First-principles data

Calculations on $\mathrm{Cu_{i}}^{×}$ in triclinic AsNbO$_{4}$ [#2] (calculated in a cell of 36 atoms) with rVV10 yield a total magnetization of the cell of 0.962 μB and a highest spin moment of any atom of 0.147 μB.
With SG4, we obtain for $\mathrm{Ca_{La}}$ in rhombohedral La$_{2}$CuAl$_{6}$Si$_{4}$ (lanthanum copper aluminum silicide) [#166] (1 in every 8 substituted) (remark: doubtful: it includes the strain energy of another functional's geometry) a ΔE$_{sub}$ of 0.72 eV.
With GGA-PBEsol, we obtain for a free-standing 2D crystal of W$_{2}$SeTe$_{3}$ (remark: doubtful) a work function φ of 4.29 eV.
With r²SCAN+rVV10, we obtain for $\mathrm{Zn_{Ag}}$ in tetragonal Ag$_{4}$SSe [#99] (1 in every 16 substituted) a ΔE$_{sub}$ of 0.58 eV.
With r²SCAN, we obtain for a neutral Rh-on-Ga antisite in Rh3PtGa2 [P2/m] (24-atom cell, from the pure elements) a defect formation energy of 1.96 eV.
With r²SCAN, we obtain for the (10-11) surface of Ba2SrSb2 [P-3m1] (12.3 Å film) an electron affinity of 1.60 eV.
With GGA-PBEsol, we obtain for monoclinic LuGe (lutetium germanide) [#11] a K$_{0}$ of 93 GPa.
With GGA-PBEsol, we obtain for a (001) thin film of Mg$_{4}$Y$_{3}$Cu$_{2}$ intermetallic (~8 Å thick, indexed on the ordered crystal's axes, outermost Y replaced by Sc) (remark: doubtful) a mean density of states in a window of roughly ±0.2 eV centred on E$_{F}$ of 0.865 states/eV per atom.